Crystal & System & Functional & Remark & Orders of magnitude by which uptake on Mo(110) is faster than on TiO$_{2}$ at 350 °C \\
\hline
bare Mo(110) vs. a-TiO$_{2}$ (4.1 OH/nm²) & initial uptake of bis(cyclopentadienyl)dihydridomolybdenum with no inhibitor, precursor partial pressure 10 Pa & transition-state theory on optB88-vdW//r2SCAN+rVV10 (no better than guessing on published processes) & r2SCAN+rVV10 missed its lab check on sticking probabilities; first steps on ideal surfaces, not a film's selectivity; one patch of a glass that a learned potential made; this approach missed its lab check on selectivity; uptake on Mo(110) may be too high & 2.0 \\